DFT results

formula & symmetry & case & method & remark & result \\
\hline
rupture of the Si–N linkage of Si(NHSiH$_3$)$_3$–NH$_2$ (a molecular model of silicon nitride) by HF and H$_3$O⁺ acting together in water & - & extra explicit H2O: 3, etchant: 1 mol/L, preassociated, mechanism: associative & ωB97M-V/C-PCM//B3LYP-D4 & this method missed its lab check & Gibbs energy of the reactant complex relative to the separated reactants (25 °C) -38.6 kJ/mol; Gibbs energy of the first transition state relative to the separated reactants (Si-F forms and 2 H transfers, 25 °C) -5.5 kJ/mol; Gibbs energy of the first intermediate relative to the separated reactants (adduct, 25 °C) -54.3 kJ/mol; Gibbs energy of the second transition state relative to the separated reactants (H transfer, 25 °C) -52.9 kJ/mol; Gibbs energy of the second intermediate relative to the separated reactants (adduct, 25 °C) -84.4 kJ/mol; Gibbs energy of the third transition state relative to the separated reactants (Si-N breaks, 25 °C) -50.2 kJ/mol \\
gas-phase reaction Al(iBu)3 → AlH(iBu)2 + Me2C=CH2 & - & - & CCSD(T)//PBE0-D3(BJ) & the same calculation in ωB97M-V missed its lab check & activation enthalpy at 298 K (one step) 109.7 kJ/mol \\
hydroxylated (001) face of anatase-phase TiO$_2$ bearing 4.7 terminal OH groups per square nanometer & - & surface Ti atom (bonded to 4 O, and to N of the adsorbate; 1.5 Å below the adsorbate-free surface's top heavy atom) beside the adsorbed product of the step OH* + aniline → NHPh* + H2O, surface concentration Γ = 0.78 nm⁻² & r2SCAN ΔSCF on r2SCAN+rVV10 geometries & the real surface's full reconstruction is left out; the product may have lower forms; less sure for a transition metal in a compound & core-level Ti 2p3/2 binding-energy shift (relative to the substrate's own line) -1.13 eV; initial-state part of the Ti 2p3/2 shift (relative to the substrate's own line) -0.99 eV; final-state (screening) part of the Ti 2p3/2 shift (relative to the substrate's own line) -0.14 eV \\
IrSiZr & Pnma, #62 & r²SCAN meta-GGA geometry, axes labelled c, a, b from longest to shortest & r²SCAN & - & mean Fermi velocity 3.17 ×10⁵ m/s \\
amorphous Si3N4 with 4.3 NH2 and 4.3 NH per nm² & - & reaction PH2(tBu) → C4H10P* + H* (by P-H scission, with the H going to the surface's N, opening one of the surface's Si-N bonds; PH2(tBu) = (tert-butyl)phosphine), 1.16 nm² cell & optB88-vdW//r2SCAN+rVV10 & not checked against measurements; its edge-sharing tetrahedra may be unusually reactive; one patch of a glass that a learned potential made; the slab has a lower form & reaction energy (from the separated reactants to the adsorbed products) 0.16 eV \\
CCHCHCHCCC on Al/Ni-terminated NiAl(110) & - & - & rev-vdW-DF2 & this method missed its lab check & formation energy (against CH4(g) and H2(g)) 10.23 eV \\
free-standing wurtzite (P6_3mc) GaN(10$\bar{1}$0) slab with 6 cation layers & - & cell: 2×1, cell area: 33 Å², H$_2$O uptake: 2 per face per cell & one-shot HSE06 on r2SCAN+rVV10 orbitals and geometries & not checked against measurements; sensitive to the arrangement of H; the k-mesh can miss a band edge & electron affinity (from the bulk band edge, mean of both faces) 3.82 eV \\
Si & Fd$\bar{3}$m, #227 & primary Si recoil, PKA coordinated by 4 Si, 144-atom supercell, 0 K, recoil direction [-1 0.03 0.54], 40° from the direction to a bonded neighbor, impact parameter 1.1 Å with the Si atom 3.7 Å ahead, single trajectory, PKA energy 24.8 eV & PBEsol on r2SCAN geometries & not checked against measurements & potential energy over the perfect crystal's (at the trajectory's highest frame) 17.31 eV \\
glassy Ga$_2$O$_3$ & - & Ga atom (bonded to 5 O; 3.75 Å from the defect) at interstitial H (charge -1; as H on metal; nearest metals Ga at 1.6 Å, Ga at 2.1 Å, Ga at 2.8 Å, Ga at 2.8 Å and Ga at 3.5 Å) & HSE06 on r2SCAN geometries & such values missed their lab check; a learned potential made the glass; usually not the lowest form at this charge & quadrupole coupling C_Q of ⁷¹Ga 13.6 MHz \\
a-InGaZnO$_4$ (low density, 5.24 g/cc) & - & In atom (bonded to 6 O at 2.06 to 2.32 Å), no defects, quench #3 & LAK on r2SCAN geometries & such values missed their lab check, which had only other elements; a learned potential made the glass & quadrupole coupling C_Q of ¹¹⁵In -111 MHz \\
[1$\bar{1}$0] symmetric tilt grain boundary with (332) boundary plane in C11b MoSi$_2$ & - & - & r²SCAN & - & radius of the largest interstitial hole, to the nearest nucleus 2.12 Å \\
polar Pca2₁ phase of HfO$_2$ with 12.5 cat.% Te & - & stress-free, Hf$_{28}$Te$_4$O$_{64}$ SQS supercell, one configuration & r2SCAN+rVV10 & - & mean static permittivity (at fixed strain) 25.5; static permittivity along the long axis a (at fixed strain) 27.1; static permittivity along b (at fixed strain) 26.1; static permittivity along the polar axis c (at fixed strain) 23.3 \\
CH$_2$CH$_2$OH on Ir(111) & - & - & rev-vdW-DF2 & - & shortest bond from adsorbate C to surface Ir 2.13 Å; shortest bond from adsorbate O to surface Ir 2.22 Å; C-H bond length within the adsorbate 1.10 Å; C-C bond length within the adsorbate 1.51 Å; C-O bond length within the adsorbate 1.47 Å; O-H bond length within the adsorbate 0.98 Å \\
nitrogen vacancy (V_N) in the vicinity of the Si$_2$N$_2$O/Si(001) interface & - & 3-coordinated site (all Si) in amorphous Si$_2$N$_2$O, 0.7 Å away from interface 2 & HSE06 & one site in one model; one charge is only metastable; the defect moves or rebonds away from this site; this method missed its lab check; includes rebonding & mass-weighted displacement ΔQ between the charge states (+1/-1) 10.8 amu^½ Å \\
layer of I adatoms on the Al-terminated (110) face of gamma-phase TiAl & - & 1.37 nm² surface supercell & RPBE//rev-vdW-DF2 & not checked against measurements; the surface itself rearranges & mean formation energy per adsorbate (4.4 per nm², against I2(g)) -1.11 eV; mean formation energy per adsorbate (5.1 per nm², against I2(g)) -1.06 eV; mean formation energy per adsorbate (6.6 per nm², against I2(g)) -1.04 eV; mean formation energy per adsorbate (7.3 per nm², against I2(g)) -0.95 eV \\
6-atom Au cluster on the Ti(0001) surface & - & unreacted adsorbed state & RPBE & the same calculation in r2SCAN+rVV10 missed its lab check; the slab's magnetism may be an artefact & energy of the heaped or upright form less the flat-lying form 1.43 eV \\
a-WO$_3$ with 4.1 OH/nm² (W native oxide model) & - & MoOF4 adsorbed, 1.46 nm² surface unit cell & HSE06-D3(BJ)//r2SCAN+rVV10 & not checked against measurements; one patch of a glass that a learned potential made & molecular adsorption energy (negative if bound) -1.00 eV \\
amorphous SiO2 with 4.1 OH per nm² & - & reaction GeH4 → GeH3* + H* (with the H going to the surface's O, opening one of the surface's Si-O bonds), 1.45 nm² cell, gas at 10 Pa & transition-state theory on optB88-vdW//r2SCAN+rVV10 & r2SCAN+rVV10 missed its lab check on sticking probabilities; one patch of a glass that a learned potential made; the product can fall back, so it assumes a further step that takes 1 s; the reference surface relaxed to a lower form; the slab has a lower form; with estimated vibrations & log10 of the net rate per site in s⁻¹, ignoring competing reactions (150 °C) -22.9; log10 of the net rate per site in s⁻¹, ignoring competing reactions (250 °C) -18.3; log10 of the net rate per site in s⁻¹, ignoring competing reactions (350 °C) -16.5; log10 of the net rate per site in s⁻¹, ignoring competing reactions (450 °C) -16.0 \\
e + TaO(NH$_2$) → NH$_2$ + TaO+ + 2e (dissociative ionization, gas phase) & - & - & CCSD(T)//ωB97X-D3(BJ) & not checked against measurements & thermochemical threshold energy at 0 K 12.04 eV \\
breakdown of Ru(CH$_3$)(CO)$_2$ already adsorbed on ruthenium (0001) into Ru(CH$_3$)(CO)* and CO* & - & - & harmonic transition-state theory on optB88-vdW//rev-vdW-DF2 & the same calculation in rev-vdW-DF2 missed its lab check on barriers & log10 of the forward rate constant in s⁻¹ (200 °C) 10.6; log10 of the forward rate constant in s⁻¹ (300 °C) 11.0; log10 of the forward rate constant in s⁻¹ (400 °C) 11.4; log10 of the backward rate constant in s⁻¹ (300 °C, per site at unit coverages) 6.8 \\
the CsCl-type IrAl(110) / 7 atomic planes of N-terminated rock-salt TiN(111) / CsCl-type IrAl(110) junction & - & listed from the bottom up, matched at 6:10:6 surface cells, strained by up to 1.3%, each crystal's close-packed rows turned from the last one's by 19° then 19° & RPBE & the same calculation in r2SCAN missed its lab check; an idealized interface & work of adhesion (between the TiN and the upper IrAl) 1.27 J/m² \\
reaction Ti(N(CH3)2)2* → Ti(CH3NCH2)(N(CH3)2)* + H* on Si/Ti-terminated C54-TiSi2(131) (axes a < b < c) & - & - & r2SCAN+rVV10//rev-vdW-DF2 & this method puts whole depositions too far uphill & reaction energy (each species adsorbed separately) 0.20 eV \\
reaction Al(C2H5)3* → Al(C2H5)2* + C2H5* on Al-terminated θ-CuAl2(001) precovered with 2.2 dmap per nm² & - & 1.83 nm² cell, dmap: 1-dimethylamino-2-propoxide & harmonic transition-state theory on r2SCAN+rVV10//rev-vdW-DF2 & the same calculation in rev-vdW-DF2 missed its lab check on clean surfaces' barriers; the layer rearranges into a higher form than its reference, and a lower one may exist; may be too fast, as any rise to the separated fragments isn't counted & log10 of the reaction probability per collision from the gas (300 °C, if the layer doesn't block it) -9.2 \\
a-HfO$_2$-coated a-Al$_2$O$_3$ & - & Hf atom (bonded to 7 O at 2.04 to 2.61 Å; 3.4 Å into the amorphous HfO2 from the interface) in a stack & r2SCAN ΔSCF on HSE06 geometries & atoms' shifts narrowly missed their lab check; one small model of the interface; the frozen core made Hf's shifts 21% too large in test molecules & core-level Hf 4f binding-energy shift (relative to the mean line inside the amorphous HfO2) 0.27 eV \\